Simulation summary

According to BEEF-vdW on rescaled rev-vdW-DF2 geometries, a layer of atomic O on the Al-terminated γ-TiAl(110) surface (indices of the four-atom cell, 10.2 O atoms/nm²) (remark: the same calculation in rev-vdW-DF2 missed its lab check on pure metals) has a mean adsorption energy per O atom, O taken from gaseous H2O minus H2, negative if exothermic of -1.95 eV.
At the ωB97M-V/SMD//B3LYP-D4 level, the second transition state in the aqueous cleavage of the W-O bond of WO2(OH)-OWO2OH (a cluster model of WO3) by H3PO4 (4 further explicit waters, etchant at 1 mol/L, a path on which the metal first binds the new group; at this point: H transfer) shows a W-O WBO (bond to leaving group) of 0.69, a net atomic charge of the tungsten centre from intrinsic atomic orbitals of 2.07 e and a net atomic charge of the leaving O from IAO population analysis of -0.83 e.